r2SCAN+rVV10 run on H-covered GaN(000-1) surface, neutral B atom on Ga's site, 0.75 ML H coverage, 1.05 nm² surface cell (remark: this method missed its lab check) finished: ΔE_seg from layer 6 to layer 2, negative when the atom prefers layer 2 = -0.86 eV, ΔE_seg (L6 → L4), <0 favourable = -0.07 eV